Calculated properties

Crystal & Symmetry & Theory & Remark & Highest Γ-point phonon frequency [cm^-1] \\
\hline
Sr2SbH & P4/mmm & PBEsol & without LO-TO splitting & 680 \\
Ag₂MnN₂ & P-3m1, trigonal & SevenNet-l3i5 (machine-learned potential) & without LO-TO splitting & 536 \\